* CaLaAgS3 (space group Cmcm): DFT (r2SCAN) pressure derivative of the band gap -18.0 meV/GPa, calculated slope of Eg versus the natural logarithm of volume 0.88 eV, calculated volume deformation potential of the minimum direct band gap 0.30 eV, bulk modulus (K) 48.7 GPa
* rhombohedral Cl18 Cs2 Pb1 Ta6 (space group R-3): DFT (r2SCAN) pressure derivative of the band gap -21.4 meV/GPa, calculated slope of Eg versus the natural logarithm of volume 0.46 eV, calculated volume deformation potential of the minimum direct band gap 0.39 eV, bulk modulus (K) 21.5 GPa
* C28H28CoN2O12 (space group P-1): r2SCAN+rVV10 pressure derivative of the band gap 36.2 meV/GPa, calculated slope of Eg versus the natural logarithm of volume -0.75 eV, calculated volume deformation potential of the minimum direct band gap -0.76 eV, bulk modulus (K) 20.8 GPa
* hexagonal Br1 Ca5 O12 P3 (space group P6_3/m): DFT (r2SCAN) pressure derivative of the band gap 98.6 meV/GPa, calculated slope of Eg versus the natural logarithm of volume -7.40 eV, calculated volume deformation potential of the minimum direct band gap -7.38 eV, bulk modulus (K) 75.0 GPa
* monoclinic Mg1 Na4 Se6 Si2 (space group C2): DFT (r2SCAN) pressure derivative of the band gap 28.9 meV/GPa, calculated slope of Eg versus the natural logarithm of volume -0.91 eV, bulk modulus (K) 31.3 GPa
* CaHgO2 (space group R-3m): DFT (r2SCAN) pressure derivative of the band gap 22.6 meV/GPa, calculated slope of Eg versus the natural logarithm of volume -1.55 eV, calculated volume deformation potential of the minimum direct band gap 1.98 eV, bulk modulus (K) 68.5 GPa
* monoclinic Bi3 Mg2 Sr2 (space group C2/m): r2SCAN+rVV10 pressure derivative of the band gap 31.6 meV/GPa, calculated slope of Eg versus the natural logarithm of volume -1.12 eV, calculated volume deformation potential of the minimum direct band gap -0.82 eV, bulk modulus (K) 35.5 GPa
* triclinic C16H38I2N4O2 (space group P-1): r2SCAN+rVV10 pressure derivative of the band gap 58.7 meV/GPa, calculated slope of Eg versus the natural logarithm of volume -0.78 eV, calculated volume deformation potential of the minimum direct band gap -0.67 eV, bulk modulus (K) 13.2 GPa
* tysonite LaF3 (space group P-3c1): DFT (r2SCAN) pressure derivative of the band gap 42.5 meV/GPa, calculated slope of Eg versus the natural logarithm of volume -4.79 eV, calculated volume deformation potential of the minimum direct band gap -4.79 eV, bulk modulus (K) 113 GPa; vs observed: bulk modulus 104.9 GPa (tysonite)
* triclinic As5 Fe4 O13 (space group P-1): r2SCAN+U pressure derivative of the band gap -43.3 meV/GPa, calculated slope of Eg versus the natural logarithm of volume 2.05 eV, calculated volume deformation potential of the minimum direct band gap 2.00 eV, slope of ln(magnetic moment) vs. ln(volume) 0.03, bulk modulus (K) 47.3 GPa
* monoclinic Hg1 Rb2 S1 Te1 (space group P2_1/m): r2SCAN+rVV10 pressure derivative of the band gap 52.5 meV/GPa, calculated slope of Eg versus the natural logarithm of volume -0.74 eV, calculated volume deformation potential of the minimum direct band gap -0.74 eV, bulk modulus (K) 14.1 GPa
* MgAl2TeS6 (space group C2/c): DFT (r2SCAN) pressure derivative of the band gap 20.5 meV/GPa, calculated slope of Eg versus the natural logarithm of volume -1.10 eV, calculated volume deformation potential of the minimum direct band gap -1.43 eV, bulk modulus (K) 53.6 GPa
* orthorhombic B4 O7 V1 (space group Cmcm): r2SCAN+U pressure derivative of the band gap -1.6 meV/GPa, calculated slope of Eg versus the natural logarithm of volume 0.33 eV, calculated volume deformation potential of the minimum direct band gap 0.51 eV, slope of ln(magnetic moment) vs. ln(volume) 0.02, bulk modulus (K) 214 GPa
* rhombohedral Hg1 O2 Sr1 (space group R-3m): DFT (r2SCAN) pressure derivative of the band gap 32.6 meV/GPa, calculated slope of Eg versus the natural logarithm of volume -1.84 eV, calculated volume deformation potential of the minimum direct band gap 1.48 eV, bulk modulus (K) 56.6 GPa
* tetragonal ordered MgSe0.2S0.8 (space group I4/mmm): DFT (r2SCAN) pressure derivative of the band gap 26.6 meV/GPa, calculated slope of Eg versus the natural logarithm of volume -2.03 eV, calculated volume deformation potential of the minimum direct band gap -2.06 eV, bulk modulus (K) 76.3 GPa
* rhombohedral Cs1 S2 Tb1 (space group R-3m): r2SCAN+rVV10 (remark: 4f levels left out) pressure derivative of the band gap -42.3 meV/GPa, calculated slope of Eg versus the natural logarithm of volume 2.02 eV, calculated volume deformation potential of the minimum direct band gap 1.66 eV, bulk modulus (K) 47.6 GPa
* monoclinic As1 Bi2 S2 (space group C2/m): r2SCAN+rVV10 pressure derivative of the band gap -54.4 meV/GPa, calculated slope of Eg versus the natural logarithm of volume 2.02 eV, calculated volume deformation potential of the minimum direct band gap 1.75 eV, bulk modulus (K) 37.2 GPa
* orthorhombic Bi1 Sb1 Sr2 Zn1 (space group Cmc2_1): r2SCAN+rVV10 pressure derivative of the band gap 47.0 meV/GPa, calculated slope of Eg versus the natural logarithm of volume -1.53 eV, calculated volume deformation potential of the minimum direct band gap -1.53 eV, bulk modulus (K) 32.5 GPa
* orthorhombic Ca1 O6 Sr1 V2 (space group Pmc2_1): r2SCAN+U pressure derivative of the band gap -16.1 meV/GPa, calculated slope of Eg versus the natural logarithm of volume 2.87 eV, calculated volume deformation potential of the minimum direct band gap 0.31 eV, slope of ln(magnetic moment) vs. ln(volume) 0.71, bulk modulus (K) 178 GPa
* monoclinic Cl1 Co2 H3 O3 (space group C2/m): r2SCAN+U pressure derivative of the band gap -22.1 meV/GPa, calculated slope of Eg versus the natural logarithm of volume 1.32 eV, calculated volume deformation potential of the minimum direct band gap 1.33 eV, slope of ln(magnetic moment) vs. ln(volume) 0.03, bulk modulus (K) 59.7 GPa
* trigonal O6 Rh1 Sr1 Te1 (space group P312): DFT (r2SCAN) pressure derivative of the band gap -6.2 meV/GPa, calculated slope of Eg versus the natural logarithm of volume 0.59 eV, calculated volume deformation potential of the minimum direct band gap 0.57 eV, slope of ln(magnetic moment) vs. ln(volume) 0.08, bulk modulus (K) 95.0 GPa
* monoclinic S1 Se5 Sr6 (space group C2/m): r2SCAN+rVV10 pressure derivative of the band gap -44.0 meV/GPa, calculated slope of Eg versus the natural logarithm of volume 2.11 eV, calculated volume deformation potential of the minimum direct band gap 1.55 eV, bulk modulus (K) 47.9 GPa
* Ca3Mn2Ge3O12 garnet (space group I4_1/a): r2SCAN+U pressure derivative of the band gap 5.5 meV/GPa, calculated slope of Eg versus the natural logarithm of volume -0.74 eV, calculated volume deformation potential of the minimum direct band gap -0.80 eV, slope of ln(magnetic moment) vs. ln(volume) 0.19, bulk modulus (K) 135 GPa
* monoclinic Eu1 K3 O8 V2 (space group P2_1/m): DFT (r2SCAN) pressure derivative of the band gap 6.9 meV/GPa, calculated slope of Eg versus the natural logarithm of volume -0.32 eV, calculated volume deformation potential of the minimum direct band gap -0.40 eV, slope of ln(magnetic moment) vs. ln(volume) 0.09, bulk modulus (K) 46.2 GPa